Compound  Functional  Remark  Thermodynamic threshold energy at 0 K [eV]
dissociative (e,2e) reaction of gas-phase SnClBr₂ leading to neutral SnClBr and the Br⁺ ion  B2GP-PLYP-D3(BJ)//ωB97X-D3(BJ)  not checked against measurements  13.01